amorphous InGaZnO4 (cooled at 270 K/ps), O atom (bonded to 2 Ga and 1 Zn; 2.87 Å from the defect) at an O vacancy holding one H (charge -1; as H on metal; the missing O was bonded to 2 In, 1 Ga and 1 Zn; nearest metals In at 1.9 Å, Ga at 1.9 Å, Zn at 2.0 Å, In at 2.7 Å and Ga at 3.6 Å)
functional: LAK on r²SCAN geometries
remark: such values missed their lab check; a learned potential made the glass; it may ionize in a larger cell; metals trap two of the electrons, and in HSE06 such forms are almost never as stable as charge +1
quadrupole coupling C_Q of ¹⁷O: 5.33 MHz